{"formula": "Rb₂AlGaSe₃S", "sg": "P1, #1", "xc": "HSE", "formation energy [eV per atom]": -1.21}
{"formula": "Ru₅Pt", "sg": "P-6m2, #187", "xc": "HSE", "remark": "doubtful: it includes the strain energy of another functional's geometry", "formation energy [eV per atom]": 0.02}
{"formula": "CdBeHg₂Te₄", "sg": "I-42m, #121", "xc": "GGA-PBEsol", "formation energy [eV per atom]": -0.24}
{"formula": "TiC₂O₆", "sg": "P2₁/c, #14", "xc": "r2SCAN+D3(BJ)", "remark": "doubtful: it relaxed to a cell whose proportions differ from the given one's by over 8%", "formation energy [eV per atom]": -2.00}
{"formula": "Al₂InGa₅As₇Sb", "sg": "Pm, #6", "xc": "SCAN+rVV10", "remark": "doubtful: it includes the strain energy of another functional's geometry", "formation energy [eV per atom]": -0.33}
{"formula": "Mn₃Co", "sg": "Fm-3m, #225", "xc": "HSE", "remark": "doubtful: it includes the strain energy of another functional's geometry", "formation energy [eV per atom]": 0.19}
{"formula": "CoNiPt2Se8", "sg": "P1", "xc": "HSE", "remark": "doubtful: it includes the strain energy of another functional's geometry", "formation energy [eV per atom]": -0.39}
{"formula": "VInO₃", "sg": "R3c, #161", "xc": "DFT-LDA", "remark": "doubtful: it includes the strain energy of another functional's geometry", "formation energy [eV per atom]": -2.11}
{"formula": "V₃W₅", "sg": "Im-3m, #229", "xc": "mBEEF", "remark": "doubtful: it includes the strain energy of another functional's geometry", "formation energy [eV per atom]": -0.12}
{"formula": "CaAuAl₂", "sg": "Cmcm, #63", "xc": "HSE", "remark": "doubtful: it includes the strain energy of another functional's geometry", "formation energy [eV per atom]": -0.59}
{"formula": "LaIr₂In₂", "sg": "I4/mmm, #139", "xc": "PET-MAD-S 1.6 (machine-learned potential)", "formation energy [eV per atom]": -0.58}
{"formula": "Ag4Cu5", "sg": "P3m1", "xc": "r²SCAN", "formation energy [eV per atom]": 0.12}